Task: estimate the rVV10 result for WVS2Te2 [P3m1] (on the lattice of WMoS2Te2).
Answer: mean distance to the nearest neighbour 2.528 Å and mean distance from the V site to its 6 nearest neighbours 2.557 Å

Task: estimate the DFT (PBEsol) result for AuAsZr2O6 [P4/mmm] (on the lattice of AuSbZr2O6).
Answer: mean distance to the nearest neighbour 2.188 Å and mean distance from the As site to its 12 nearest neighbours 2.659 Å

Task: estimate the PBE+D3(BJ) result for AuInCl4 [C2/m] (constrained to the AgInCl4 lattice).
Answer: mean distance to the nearest neighbour 2.560 Å and mean distance from the Au site to its 6 nearest neighbours 2.756 Å

Task: estimate the DFT (PBE) result for Fe2SSe [P21/m] (-3% uniaxial strain along [100], other dimensions held).
Answer: mean distance to the nearest neighbour 2.315 Å, shortest distance from Fe to its first shell of neighbours 2.242 Å and longest distance from Fe to its first shell of neighbours 2.728 Å

Task: estimate the DFT (PBE) result for Ni3Cu3Sn2 [Pmm2] (shear strain of +4.5% between the [010] and [001] directions).
Answer: mean distance to the nearest neighbour 2.591 Å, shortest distance from Cu to its first shell of neighbours 2.501 Å and longest distance from Cu to its first shell of neighbours 2.984 Å

Q: What does DFT (PBEsol) give for W3MoO12 [I4mm] (-3% biaxial strain in the (001) plane, other dimensions held)?
A: The mean distance to the nearest neighbour is 1.797 Å, the shortest distance from O to its first shell of neighbours is 1.721 Å and the longest distance from O to its first shell of neighbours is 1.863 Å.

Q: What does DFT (PBE) give for HfMoS5 [I4mm] (constrained to the VMoS5 lattice)?
A: The mean distance to the nearest neighbour is 2.203 Å and the mean distance from the Hf site to its 5 nearest neighbours is 2.312 Å.

Task: estimate the r2SCAN+D3(BJ) result for PbSnI6 [R3] (-2.4% [11-20] uniaxial strain, lateral dimensions fixed).
Answer: mean distance to the nearest neighbour 2.926 Å, shortest distance from I to its first shell of neighbours 2.881 Å and longest distance from I to its first shell of neighbours 3.234 Å